According to r²SCAN+rVV10, Na3AcNp2Te6 [C2/m] has an atomic volume of 33.9 Å3/atom.

According to r²SCAN, Ca2Pd3GaGe4 [P-4m2] has a nearest-neighbour Pd–Ge distance of 2.46 angstrom, a nearest-neighbour Ga–Ge distance of 2.58 angstrom and a nearest-neighbour Ca–Ge distance of 3.19 angstrom.

At the r²SCAN level, Au5In2Al [Cm] shows an intraband plasma frequency of 5.53 eV, a Fermi-surface rms average of vF of 8.66 ×10⁵ m/s, a ρ·λ of 14.8 ×10⁻¹⁶ Ω m², a minimum plasma energy ħω_p of 5.26 eV, a maximum plasma frequency of 5.78 eV and a ρλ along the most favorable axis of 13.7 ×10⁻¹⁶ Ω m².

According to r²SCAN, SrIrIn [C2/m] has an imaginary part of the dielectric constant due to interband transitions at 0.5 eV of 35, an imaginary part of the dielectric constant due to interband transitions at 0.75 eV of 22, an imaginary part of the dielectric constant due to interband transitions at 1 eV of 19, an imaginary part of the dielectric constant due to interband transitions at 1.25 eV of 16, an imaginary part of the dielectric constant due to interband transitions at 1.5 eV of 15 and an imaginary part of the dielectric constant due to interband transitions at 2 eV of 18.